DFT results

ZrSnSe3Te (space group P3m1) by r2SCAN+rVV10 -> lowest optical phonon at the zone centre (negative if imaginary) 20.35 cm⁻¹
ScB4N5 (space group I-4m2) by SevenNet-l3i5 (machine-learned potential) -> lowest optical phonon at the zone centre (negative if imaginary) 16.86 cm⁻¹